{"formula": "amorphous InGaZnO4", "case": "O atom (bonded to 1 In, 1 Ga and 1 Zn at 1.84 to 2.13 Å) (the higher in coupling of 2 such), defect-free, quenched sample 5", "xc": "HSE06 on r²SCAN geometries", "remark": "such values missed their lab check; a learned potential made the glass", "quadrupole coupling C_Q of ¹⁷O [MHz]": 4.05}